Computed values

We ran PBEsol+DMFT on neutral antisite vanadium on the hafnium sublattice (site 1 of 3) in TaHf₃VS₁₀ in P3m1, no. 156 (cell size N_atoms = 45) and found that its largest long-lived d-shell local moment in the paramagnetic state is 1.645 Bohr magnetons and its max. d-shell μ_inst is 2.173 Bohr magnetons.
When Zr4NbC5 in R-3m is calculated with PBEsol+DMFT, the largest long-lived d-shell local moment in the paramagnetic state is 0.072 Bohr magnetons and the max. d-shell μ_inst is 1.645 Bohr magnetons.
We ran PBEsol+DMFT on Ga₂Co₂RhIrHf₂ in P4̄m2, no. 115 and found that its largest long-lived d-shell local moment in the paramagnetic state is 0.654 Bohr magnetons, its max. d-shell μ_inst is 1.501 Bohr magnetons and its effective mass enhancement is 1.965.
When a sheet of MnS2 in P-3m1 (1 layer) is calculated with PBEsol+DMFT, the largest long-lived d-shell local moment in the paramagnetic state is 2.943 Bohr magnetons and the max. d-shell μ_inst is 3.209 Bohr magnetons.
We ran PBEsol+DMFT on the (110) surface of CoMo₄Nb₅ in P4/mmm, no. 123 (slab thickness = 4.5 Å) and found that its largest long-lived d-shell local moment in the paramagnetic state is 0.290 Bohr magnetons, its max. d-shell μ_inst is 1.806 Bohr magnetons and its effective mass enhancement is 1.198.
When Zn_Co in Co₂SrPAs in I4mm, no. 107 (1-in-10 replacement) is calculated with PBEsol+DMFT, the largest long-lived d-shell local moment in the paramagnetic state is 0.316 Bohr magnetons and the max. d-shell μ_inst is 1.417 Bohr magnetons.
We ran PBEsol+DMFT on Al₂Co₄ScZr in P4/mmm, no. 123 and found that its largest long-lived d-shell local moment in the paramagnetic state is 0.289 Bohr magnetons, its max. d-shell μ_inst is 1.414 Bohr magnetons and its effective mass enhancement is 1.573.
When As substituting for Se (site 4 of 5) in Mo4ReS5Se5 in P1 (1 in 10) is calculated with PBEsol+DMFT, the largest long-lived d-shell local moment in the paramagnetic state is 0.068 Bohr magnetons and the max. d-shell μ_inst is 1.757 Bohr magnetons.